r2SCAN meta-GGA gives an orthorhombic Ga3SrBa(131) slab (space group Cmcm, no. 63) (outermost layer Ga, subsurface Ga and Ba) a surface energy per unit area of 0.7 J/m².
r2SCAN+rVV10 gives a CdI2-type SnSe2(10-13) slab (outermost layer Se, subsurface Se, Sn and Se) a surface energy per unit area of 0.3 J/m².
r2SCAN meta-GGA predicts that the (110) surface of Cd2ZnO3 (space group Imm2) (ending in half a plane of O over Cd) has a surface energy per unit area of 1.2 J/m².
r2SCAN meta-GGA predicts that an orthorhombic IrGd2O6(001) slab (space group P212121, no. 19) (outermost layer O, subsurface O, O and Ir) has a surface energy per unit area of 1.3 J/m².
r2SCAN meta-GGA predicts that a tetragonal Ca2GeB2O7(101) slab (space group P-421m, no. 113) (outermost layer O (out of BO3), subsurface Ca, BO2 (out of BO3) and GeO) has a surface energy per unit area of 1.4 J/m².
r2SCAN meta-GGA gives a trigonal Ru2SrO6(0001) slab (space group P-31m, no. 162) (outermost layer a half layer of Sr, subsurface 3 O) a surface energy per unit area of 0.9 J/m².
r2SCAN meta-GGA gives a hexagonal BeLiSb(11-20) slab (space group P63mc, no. 186) (outermost layer BeLiSb, subsurface BeLiSb) a surface energy per unit area of 0.7 J/m².
r2SCAN meta-GGA gives a fergusonite TaYO4(11-1) slab (space group C2/c, no. 15) (outermost layer O, subsurface Y) a surface energy per unit area of 1.4 J/m².
r2SCAN meta-GGA predicts that an orthorhombic MgLi2Br4(110) slab (space group Cmmm, no. 65) (outermost layer a half layer of Li, subsurface 2 Br) has a surface energy per unit area of 0.2 J/m².
r2SCAN meta-GGA gives a monoclinic V2Ca2O7(010) slab (space group C2/m, no. 12) (outermost layer Ca, subsurface 2 O) a surface energy per unit area of 0.7 J/m².
r2SCAN meta-GGA gives a monoclinic V2Zr2C3(001) slab (space group C2/m, no. 12) (outermost layer V, subsurface C) a surface energy per unit area of 2.4 J/m².
r2SCAN+rVV10 gives a rhombohedral ordered Sr0.5Ca0.5Te(10-17) slab (space group R-3m, no. 166) (outermost layer a half layer of Ca, subsurface Te) a surface energy per unit area of 0.7 J/m².
r2SCAN meta-GGA gives the (001) surface of K2NiF4-type Rb2MgF4 (space group I4/mmm) (ending in RbF over MgF2) a surface energy per unit area of 0.2 J/m².
r2SCAN meta-GGA gives an orthorhombic NiTmGe2(001) slab (space group Cmcm, no. 63) (outermost layer NiTmGe2, subsurface NiTmGe2) a surface energy per unit area of 1.0 J/m².
r2SCAN meta-GGA predicts that an orthorhombic NdPS(100) slab (space group Pnma, no. 62) (outermost layer P, subsurface NdS) has a surface energy per unit area of 0.8 J/m².
r2SCAN meta-GGA gives a layered perovskite IrSr2O4(103) slab (outermost layer SrO (out of Sr2IrO2), subsurface O, SrIrO (out of Sr2IrO2), O, O, Sr2IrO2, O, O, Sr2IrO2 and O) a surface energy per unit area of 1.3 J/m².
r2SCAN meta-GGA gives a monoclinic Ti3CO3(100) slab (space group P21/m, no. 11) (outermost layer TiO2, subsurface Ti) a surface energy per unit area of 1.3 J/m².
r2SCAN+rVV10 predicts that an α-NaFeO2-type BiKSe2(10-11) slab (outermost layer a half layer of K, subsurface Se) has a surface energy per unit area of 0.5 J/m².
r2SCAN meta-GGA predicts that an orthorhombic CuY2BaO5(100) slab (space group Pnma, no. 62) (outermost layer YO2, subsurface BaO) has a surface energy per unit area of 1.3 J/m².
r2SCAN meta-GGA gives a rocksalt CrN(111) slab (outermost layer a half layer of Cr, subsurface N) a surface energy per unit area of 3.2 J/m².
r2SCAN meta-GGA predicts that a rhombohedral IrGd6O12(10-11) slab (space group R-3, no. 148) (outermost layer O, subsurface O and Gd) has a surface energy per unit area of 1.4 J/m².
r2SCAN meta-GGA gives a monoclinic RuSrO3(001) slab (space group P21/m, no. 11) (outermost layer O, subsurface Sr) a surface energy per unit area of 1.3 J/m².
r2SCAN meta-GGA gives a double perovskite OsBa2NaO6(111) slab (outermost layer a half layer of Na, subsurface Ba) a surface energy per unit area of 0.7 J/m².
r2SCAN meta-GGA gives a rhombohedral CuHPO4(02-21) slab (space group R-3, no. 148) (outermost layer O (out of CuO), subsurface H, 3 O, P, Cu (out of CuO), O, O, HPO, CuO, Cu, HPO, O, 2 O, 2 O, O, HPO, Cu, CuO, HPO, O, O and CuO) a surface energy per unit area of 0.5 J/m².
r2SCAN meta-GGA gives the (10-10) surface of BaCaAu2In2 (space group P-3m1) (ending in half a plane of BaCa over AuIn) a surface energy per unit area of 0.9 J/m².
r2SCAN meta-GGA gives an orthorhombic AlPdYb(101) slab (space group Pnma, no. 62) (outermost layer YbPd, subsurface Yb) a surface energy per unit area of 1.1 J/m².
r2SCAN meta-GGA gives a triclinic V2Sr2O7(100) slab (space group P-1, no. 2) (outermost layer O, subsurface O and O) a surface energy per unit area of 0.4 J/m².
r2SCAN meta-GGA gives a tetragonal Ir4LaB4(130) slab (space group P42/n, no. 86) (outermost layer B, subsurface B and Ir) a surface energy per unit area of 1.7 J/m².
r2SCAN+rVV10 predicts that a monoclinic Ba2Sb2O2Se3(20-1) slab (space group C2/m, no. 12) (outermost layer Se, subsurface Sb) has a surface energy per unit area of 0.4 J/m².
r2SCAN meta-GGA gives a hexagonal Pt5Ca(10-11) slab (space group P6/mmm, no. 191) (outermost layer a half layer of Pt, subsurface Pt and CaPt2) a surface energy per unit area of 1.8 J/m².
r2SCAN meta-GGA predicts that a tetragonal RuSnFeO6(100) slab (space group P42nm, no. 102) (outermost layer 3 O, subsurface FeSnRu) has a surface energy per unit area of 1.3 J/m².
r2SCAN meta-GGA gives an orthorhombic Hg5O4Cl2(010) slab (space group Ibam, no. 72) (outermost layer Hg, subsurface HgO2) a surface energy per unit area of 0.2 J/m².